Computed values

crystal	system	method	remark	result
Co(0001) (clean surface)	reaction MoCl5 → MoCl5* (between the inhibitors) at a full inhibitor layer of ethanol (bound by EtOH → C2H5O* + ½ H2; 5.4 per nm²), in-plane cell area 1.47 nm², pressure of the gas 10 Pa	transition-state theory on optB88-vdW//r2SCAN+rVV10	not checked against measurements; from a constrained structure, not a true saddle; its electronic state is in doubt; the adsorbed precursor is ionized, so this holds only at about one per cell; the inhibitors move aside, over an unknown barrier; the top may be a constrained point on the way into the layer; with estimated vibrations	activation energy of the reaction from the adsorbed state, from the local Arrhenius slope at 400 °C 0.55 eV; log10 k_fwd (k_fwd in s⁻¹, adsorbed reactant) at 400 °C 8.0; log10(r_fwd / s⁻¹) per site at 400 °C, reverse reaction neglected 4.1
a-Al2O3 surface covered with fluorine at 7.2 atoms/nm²	reaction Ru(dmbd)(CO)3 → Ru(dmbd)(CO)2* + CO (Ru(dmbd)(CO)3 = tricarbonyl(2,3-dimethylbutadiene)ruthenium), in-plane cell area 1.11 nm², pressure of the gas 10 Pa	transition-state theory on r2SCAN+rVV10	this method missed its lab check on sticking probabilities; one patch of a glass that a learned potential made; the slab has a lower form	activation energy of the reaction from the adsorbed state, from the local Arrhenius slope at 250 °C 1.50 eV; log10(ν / s⁻¹) of the reaction out of the adsorbed state at 250 °C 13.7; log10 k_fwd (k_fwd in s⁻¹, adsorbed reactant) at 250 °C -0.7; log10(k_−1/s⁻¹) for the reverse step at 250 °C 10.5; log10 of the fraction of impinging molecules that react at 250 °C -8.6
bare Cu(111)	reaction Ru(EtCp)2 → C14H17Ru* + H* (by C-H scission; Ru(EtCp)2 = bis(ethylcyclopentadienyl)ruthenium) at a full inhibitor layer of isopropanol (bound by iPrOH → C3H7O* + ½ H2; 3.4 per nm²), 1.48 nm² cell, gas at 10 Pa	transition-state theory on rev-vdW-DF2//r2SCAN+rVV10	not checked against measurements; the inhibitors move aside, over an unknown barrier; with estimated vibrations	activation energy of the reaction from the adsorbed state, from the local Arrhenius slope at 250 °C 1.95 eV; log10 k_fwd (k_fwd in s⁻¹, adsorbed reactant) at 250 °C -4.9; log10(k_−1/s⁻¹) for the reverse step at 250 °C 7.5; log10 of the fraction of impinging molecules that react at 250 °C -18.9
bare TiN(100)	reaction Cu(dmap)2 → Cu(dmap)* + dmap* (Cu(dmap)2 = bis(1-dimethylamino-2-propoxo)copper), 1.78 nm² cell, gas at 10 Pa	transition-state theory on r2SCAN+rVV10	this method missed its lab check on sticking probabilities; a higher saddle may lie on the way; a lower path may exist; a structure isn't fully relaxed; the adsorbed molecule has a nearly broken bond	activation energy of the reaction from the adsorbed state, from the local Arrhenius slope at 250 °C 0.78 eV; log10(ν / s⁻¹) of the reaction out of the adsorbed state at 250 °C 13.0; log10 k_fwd (k_fwd in s⁻¹, adsorbed reactant) at 250 °C 5.5; log10(r_fwd / s⁻¹) per site at 250 °C, reverse reaction neglected 4.1
Ru(0001) (clean surface)	reaction Si(NCO)4 → Si(NCO)3* + NCO* at a full inhibitor layer of (dimethylamino)trimethylsilane (bound by SiMe3(NMe2) → SiC5H14N* + ½ H2; 1.9 per nm²), less one molecule per cell,, in-plane cell area 1.57 nm², pressure of the gas 10 Pa	transition-state theory on rev-vdW-DF2//r2SCAN+rVV10	not checked against measurements; an unconfirmed saddle; with estimated vibrations	activation energy of the reaction from the adsorbed state, from the local Arrhenius slope at 250 °C 1.55 eV; log10 k_fwd (k_fwd in s⁻¹, adsorbed reactant) at 250 °C -1.9; log10(k_−1/s⁻¹) for the reverse step at 250 °C 7.7; log10(r_fwd / s⁻¹) per site at 250 °C, reverse reaction neglected -1.9
α-cristobalite SiO2(101) with 4.9 Cl per nm²	reaction Cl* + MoOCl4 → MoOCl5* (bound by one of its O in the place of that Cl), 1.63 nm² cell, gas at 10 Pa	transition-state theory on optB88-vdW//r2SCAN+rVV10	r2SCAN+rVV10 missed its lab check on sticking probabilities; with estimated vibrations	activation energy of the reaction from the adsorbed state, from the local Arrhenius slope at 250 °C 1.34 eV; log10 k_fwd (k_fwd in s⁻¹, adsorbed reactant) at 250 °C -1.5; log10(k_−1/s⁻¹) for the reverse step at 250 °C 1.4; log10(r_fwd / s⁻¹) per site at 250 °C, reverse reaction neglected -9.4
amorphous HfO2 with 6.7 OH per nm², carrying the product of Ru(chd)(CO)3 → Ru(chd)(CO)2* + CO	reaction Ru(chd)(CO)2* + H2 → Ru(chd)(CO)2(H2) (which leaves the surface), 1.19 nm² cell, gas at 10 Pa	transition-state theory on ωB97M-V//r2SCAN+rVV10	not checked against measurements; one patch of a glass that a learned potential made	activation energy of the reaction from the adsorbed state, from the local Arrhenius slope at 250 °C 0.54 eV; log10 k_fwd (k_fwd in s⁻¹, adsorbed reactant) at 250 °C 7.0; log10(k_−1/s⁻¹) for the reverse step at 250 °C 8.6; Arrhenius activation energy for desorption of the gaseous product at 250 °C 0.83 eV; decadic logarithm of the rate constant for release of the gaseous product from the surface in s⁻¹ at 250 °C 9.7; log10 of the fraction of impinging molecules that react at 250 °C -5.9
amorphous MoO3 with 4.1 × 10¹⁴ OH/cm² (model of Mo native oxide)	reaction C2H5O* + H2 → EtOH + H* at a full inhibitor layer of ethanol (bound by EtOH + OH* → C2H5O* + H2O; 3.4 per nm²), in-plane cell area 1.46 nm², pressure of the gas 10 Pa	transition-state theory on rev-vdW-DF2//r2SCAN+rVV10	r2SCAN+rVV10 missed its lab check on layers' densities and losses; one patch of a glass that a learned potential made	activation energy of the reaction from the adsorbed state, from the local Arrhenius slope at 250 °C 1.51 eV; log10 k_fwd (k_fwd in s⁻¹, adsorbed reactant) at 250 °C -3.7; log10 of the fraction of impinging molecules that react at 250 °C -17.4
Mo(110) (clean surface)	reaction AlCl3 → AlCl* + Cl* + Cl* at a full inhibitor layer of butanethiol (bound by BuSH → C4H9S* + ½ H2; 5.9 per nm²), in-plane cell area 1.54 nm², pressure of the gas 10 Pa	transition-state theory on r2SCAN+rVV10	not checked against measurements; from a constrained structure, not a true saddle; the inhibitors move aside, over an unknown barrier; the top may be a constrained point on the way into the layer; with estimated vibrations	activation energy of the reaction from the adsorbed state, from the local Arrhenius slope at 250 °C 2.14 eV; log10(ν / s⁻¹) of the reaction out of the adsorbed state at 250 °C 12.6; log10 k_fwd (k_fwd in s⁻¹, adsorbed reactant) at 250 °C -8.0; log10(k_−1/s⁻¹) for the reverse step at 250 °C -0.4; log10(r_fwd / s⁻¹) per site at 250 °C, reverse reaction neglected -15.8
a-Si3N4 (F: 4.3 nm⁻², NH: 4.3 nm⁻²)	reaction N-H* + Hf(OtBu)4 → N-Hf(OtBu)3* + tBuOH (Hf(OtBu)4 = tetrakis(tert-butoxo)hafnium), in-plane cell area 1.16 nm², pressure of the gas 10 Pa	transition-state theory on r2SCAN+rVV10	this method missed its lab check on sticking probabilities; crowded by its periodic images; its edge-sharing tetrahedra may be unusually reactive; one patch of a glass that a learned potential made; the slab has a lower form	activation energy of the reaction from the adsorbed state, from the local Arrhenius slope at 250 °C 0.59 eV; log10(ν / s⁻¹) of the reaction out of the adsorbed state at 250 °C 11.3; log10 k_fwd (k_fwd in s⁻¹, adsorbed reactant) at 250 °C 5.7; log10(k_−1/s⁻¹) for the reverse step at 250 °C 6.7; log10 of the fraction of impinging molecules that react at 250 °C -3.9
W(110) (clean surface)	reaction [C2H3O2]* + WF6 → F* + [C2H3O2]WF5* at a full inhibitor layer of acetic acid (bound by AcOH → C2H3O2* + ½ H2; 7.4 per nm²), less one molecule per cell,, in-plane cell area 1.48 nm², pressure of the gas 10 Pa	transition-state theory on optB88-vdW//r2SCAN+rVV10	not checked against measurements; a higher saddle may lie on the way; an unconfirmed saddle; the adsorbed precursor is ionized, so this holds only at about one per cell; with estimated vibrations	activation energy of the reaction from the adsorbed state, from the local Arrhenius slope at 400 °C 2.89 eV; log10 k_fwd (k_fwd in s⁻¹, adsorbed reactant) at 400 °C -10.6; log10(r_fwd / s⁻¹) per site at 400 °C, reverse reaction neglected -14.6
wurtzite-phase ZnO(0001) hydroxylated to a coverage of 5.6 bridge-bonded OH per nm²	reaction SiMe3(NMe2) → SiMe3* + NMe2* (SiMe3(NMe2) = (dimethylamino)trimethylsilane), in-plane cell area 1.08 nm², pressure of the gas 10 Pa	transition-state theory on HSE06-D3(BJ)//r2SCAN+rVV10	r2SCAN+rVV10 missed its lab check on sticking probabilities; a lower path may exist; an unconfirmed saddle; includes a rearrangement of the surface; the polar slab has an unscreened field; the saddle may be that of another motion; with estimated vibrations	activation energy of the reaction from the adsorbed state, from the local Arrhenius slope at 250 °C 0.60 eV; log10 k_fwd (k_fwd in s⁻¹, adsorbed reactant) at 250 °C 5.9; log10(r_fwd / s⁻¹) per site at 250 °C, reverse reaction neglected -0.9
bare tetragonal W2N(001) in the β-Mo2N structure	reaction Ru(tmm)(CO)3 → C7H5O3Ru* + H* (by C-H scission, on the surface's metal atoms; Ru(tmm)(CO)3 = tricarbonyl(trimethylenemethane)ruthenium), in-plane cell area 1.46 nm², pressure of the gas 10 Pa	transition-state theory on r2SCAN+rVV10	this method missed its lab check on sticking probabilities; the adsorbed molecule has a nearly broken bond; the slab has a lower form	activation energy of the reaction from the adsorbed state, from the local Arrhenius slope at 250 °C 0.50 eV; log10(ν / s⁻¹) of the reaction out of the adsorbed state at 250 °C 13.0; log10 k_fwd (k_fwd in s⁻¹, adsorbed reactant) at 250 °C 8.2
OH-covered Cu2O(100) (5.6 bridging OH per nm²), a model for native Cu oxide	reaction O-H* + hexyne → O-(hexyne·H)* (with one of the surface's O pulled off it and onto the C; hexyne = 3-hexyne), in-plane cell area 1.43 nm², pressure of the gas 10 Pa	transition-state theory on HSE06-D3(BJ)//r2SCAN+rVV10	r2SCAN+rVV10 missed its lab check on sticking probabilities; a lower path may exist	activation energy of the reaction from the adsorbed state, from the local Arrhenius slope at 250 °C 1.93 eV; log10 k_fwd (k_fwd in s⁻¹, adsorbed reactant) at 250 °C -7.3; log10(k_−1/s⁻¹) for the reverse step at 250 °C -11.7; log10 of the fraction of impinging molecules that react at 250 °C -16.9
wurtzite CoO(0001) with 5.7 bridging OH per nm² (a model of cobalt's native oxide)	reaction [C4H9O3P]H* + Ru(EtCp)2 → [C4H9O3P]Ru(EtCp)* + EtCpH (Ru(EtCp)2 = bis(ethylcyclopentadienyl)ruthenium) at a full inhibitor layer of butylphosphonic acid (bound by BuPO3H2 → PC4H10O3* + H*; 2.8 per nm²), 1.40 nm² cell, gas at 10 Pa	transition-state theory on optB88-vdW//r2SCAN+rVV10	not checked against measurements; an unconfirmed saddle; this method nearly closes the oxide's gap; with estimated vibrations	activation energy of the reaction from the adsorbed state, from the local Arrhenius slope at 250 °C 1.61 eV; log10 k_fwd (k_fwd in s⁻¹, adsorbed reactant) at 250 °C -2.2; log10(k_−1/s⁻¹) for the reverse step at 250 °C 6.0; log10(r_fwd / s⁻¹) per site at 250 °C, reverse reaction neglected -4.9
bare cubic TaN(100), distorted	reaction hexyne → C6H9* + H* (by C-H scission, on the surface's metal atoms; hexyne = 3-hexyne), in-plane cell area 1.54 nm², pressure of the gas 10 Pa	transition-state theory on optB88-vdW//r2SCAN+rVV10	r2SCAN+rVV10 missed its lab check on sticking probabilities; a structure isn't fully relaxed; its electronic state is in doubt; the ideal slab's distortion is peculiar to this cell	activation energy of the reaction from the adsorbed state, from the local Arrhenius slope at 250 °C 1.07 eV; log10 k_fwd (k_fwd in s⁻¹, adsorbed reactant) at 250 °C 1.6; log10(k_−1/s⁻¹) for the reverse step at 250 °C -2.5; log10 of the fraction of impinging molecules that react at 250 °C 0.0
Si0.5Ge0.5(100), with OH on each dimer's Si and H on its Ge, on alternate sides of the row	reaction O-H* + HfCl4 → O-HfCl3* + HCl at a full inhibitor layer of (dimethylamino)trimethylsilane (bound by SiMe3(NMe2) + H* → SiC3H9* + C2H7N; 3.3 per nm²), less one molecule per cell,, 1.22 nm² cell, gas at 10 Pa	transition-state theory on optB88-vdW//r2SCAN+rVV10	not checked against measurements; one random arrangement of the alloy; with estimated vibrations	activation energy of the reaction from the adsorbed state, from the local Arrhenius slope at 250 °C 0.73 eV; log10 k_fwd (k_fwd in s⁻¹, adsorbed reactant) at 250 °C 6.1; log10(k_−1/s⁻¹) for the reverse step at 250 °C 11.0; log10 of the fraction of impinging molecules that react at 250 °C -0.9
disordered RuO2 layer on Ru(0001), with 3.8 OH per nm² (a model of ruthenium's native oxide)	reaction Ru(tmm)(CO)3 → Ru(tmm)(CO)2* + CO (Ru(tmm)(CO)3 = tricarbonyl(trimethylenemethane)ruthenium) at a full inhibitor layer of pyridine (bound by pyridine → pyridine*; 1.9 per nm²), in-plane cell area 1.57 nm², pressure of the gas 10 Pa	transition-state theory on optB88-vdW//r2SCAN+rVV10	not checked against measurements; from a constrained structure, not a true saddle; its electronic state is in doubt; one patch of a glass that a learned potential made; the reference layer relaxed to a lower form; the true top may be higher; with estimated vibrations	activation energy of the reaction from the adsorbed state, from the local Arrhenius slope at 250 °C 1.54 eV; log10 k_fwd (k_fwd in s⁻¹, adsorbed reactant) at 250 °C -2.0; log10 of the fraction of impinging molecules that react at 250 °C -9.1